{"compound": "HfSSe", "space_group": "#11", "system": "two-dimensional crystal, 1 layer", "method": "rev-vdW-DF2", "ionization potential [eV]": 6.10}
{"compound": "scandium indium aluminum nitride Sc3InAlN5", "space_group": "#160", "system": "neutral nitrogen monovacancy (VN) (site 5 of 5), 30-atom cell, from the pure elements", "method": "PET-OMat-S (machine-learned potential)", "defect formation enthalpy ΔHf [eV]": 3.66}
{"compound": "Mo2As2O", "space_group": "#166", "method": "DFT-PBEsol", "unit-cell edge length a [Å]": 4.228, "lattice constant c [Å]": 18.94, "crystal density [g/cc]": 6.077, "average nearest-neighbour interatomic distance [Å]": 2.109, "shortest interatomic distance [Å]": 1.886}
{"compound": "Sn3GeS4Se4", "system": "two-dimensional crystal", "method": "DFT-PBEsol", "remark": "doubtful", "ionization potential [eV]": 6.19}
{"compound": "Na-In compound NaIn", "space_group": "#221", "system": "(110) facet, 13.4 Å film", "method": "PET-OMAD-S (machine-learned potential)", "specific surface energy [J/m²]": 0.31}
{"compound": "Sn2SeS3", "system": "neutral sulfur monovacancy (VS) in a sheet, 36-atom cell", "method": "DFT-PBE", "remark": "doubtful", "ionization potential [eV]": 5.73}
{"compound": "Cd3SSe2", "space_group": "#8", "system": "neutral cadmium monovacancy (VCd) (site 4 of 6), 36-atom cell", "method": "DFT-r2SCAN", "average nearest-neighbor outward relaxation at the defect site [Å]": -0.142, "largest atomic shift in the host crystal [Å]": 0.229}
{"compound": "strontium cadmium oxide Sr5CdO6", "space_group": "#47", "system": "neutral strontium monovacancy (VSr) (site 3 of 3), 24-atom cell", "method": "DFT-PBEsol", "computed widest DOS gap near the Fermi level EF [eV]": 2.159, "computed energy gap between occupied and unoccupied states [eV]": 0.000}